{"formula": "tetragonal HfPtAuCu", "sg": "I-4m2", "xc": "DFT (LDA)", "density of states within about 0.2 eV of the Fermi energy [states/eV per atom]": 0.570, "average band velocity magnitude at EF [10⁵ m/s]": 2.238}
{"formula": "rhombohedral Ti₂PdAl₃", "sg": "R-3m", "case": "with the lattice vectors of Zr₂PdAl₃", "xc": "PBEsol+SOC", "density of states within about 0.2 eV of the Fermi energy [states/eV per atom]": 0.849, "max. atomic spin moment ms [Bohr magnetons]": 0.668, "maximum on-site orbital magnetic moment (absolute value) [Bohr magnetons]": 0.005}